Simulation summary

PBEsol ΔSCF on HSE06 geometries gives a Si atom (bonded to 1 O at 1.61 Å, 2 N at 1.72 to 1.87 Å and 1 C at 1.86 Å; 2.0 Å from the defect's centre; 0.7 Å into the 4H-SiC from the interface) at interstitial H (charge +1; 1.9 Å into the 4H-SiC from the interface) in a stack of nitrided SiO2/4H-SiC(11-20) (remark: atoms' shifts narrowly missed their lab check; one small model of the interface; the frozen core made Si's shifts 12% too large in test molecules) a Si 2p chemical shift relative to the same atom in the absence of the defect of 1.05 eV, a Si 2p initial-state shift referenced to the same atom without the defect of 1.09 eV and a final-state component of the Si 2p CLS vs. the same atom in the defect-free cell of -0.04 eV.